formula  space group  system  theory  remark  result
Sr2Hf3O8  C2/m  Hf vacancy, site 4h at 0 0.26 0.5, in the growth that favours it most  r2SCAN with HSE06 band edges  further charges may be stable  formation energy (charge -2, Fermi level at VBM) 9.91 eV; formation energy (charge -3, Fermi level at VBM) 12.37 eV; formation energy (charge -4, Fermi level at VBM) 14.69 eV
LiTaF6  R-3  Li vacancy defect (Vac_Li), defect formation energy minimized over growth conditions  r2SCAN with HSE06 band edges  -  formation energy (charge +1, Fermi level at VBM) 1.32 eV; formation energy (charge 0, Fermi level at VBM) 2.61 eV; formation energy (charge -1, Fermi level at VBM) 4.15 eV
CsTbZnSe3  Cmcm  Zn vacancy defect (Vac_Zn), defect formation energy minimized over growth conditions  r2SCAN+rVV10 with HSE06 band edges  -  formation energy (charge +2, Fermi level at VBM) 0.96 eV; formation energy (charge +1, Fermi level at VBM) 1.62 eV; formation energy (charge 0, Fermi level at VBM) 1.48 eV; formation energy (charge -1, Fermi level at VBM) 2.05 eV; formation energy (charge -2, Fermi level at VBM) 3.10 eV
chalcopyrite ZnGeAs2  -  Al atom occupying a Zn lattice site (Al_Zn), defect formation energy minimized over growth conditions  r2SCAN with HSE06 band edges  further charges may be stable  formation energy (charge +1, Fermi level at VBM) -0.14 eV; formation energy (charge 0, Fermi level at VBM) 0.90 eV